GGA-PBEsol gives K2CaCl4 (C2/m) a lowest zone-centre optic mode frequency (negative when imaginary) of 69.60 cm-1, a mean high-frequency relative permittivity of 2.633 and a n_avg (long-wavelength limit, mean over directions) of 1.623. r2SCAN+rVV10 gives RbKLi2Se2 (P4mm) a mean atomic volume of 25 Å³/atom. GFN1-xTB (tight binding) predicts that wurtzite GaN (P63mc) (+2.4% [1-100] uniaxial strain, lateral dimensions fixed) has a strain energy of 3.959 meV/atom and a σ (uniaxial, tension positive) of 3.998 GPa. GGA-PBEsol predicts that ScTaN2O (Pmc21) has a theoretical smallest direct gap of 1.802 eV. r²SCAN predicts that MnAlH6 (R-3) (remark: doubtful: it relaxed to a cell whose proportions differ from the given one's by over 8%; without LO-TO splitting) has a highest Γ-point phonon frequency of 1913 cm-1. r²SCAN gives TaNi6In (P4/mmm) an a of 3.662 angstrom, a lattice parameter c of 7.316 angstrom, a density of 10.97 g/cc and an average nearest-neighbor distance of 2.551 angstrom. HISS gives CdHgSeS (Cc) a mean atomic volume of 27 Å³/atom. GW (G0W0 from HSE06) gives h-BN ([1-100] axis strained uniaxially by +3.6%) a theoretical energy band gap of 6.1 eV. Measurements on unstrained BN (hexagonal, P63/mmc) find a band gap of 5.9 eV (direct).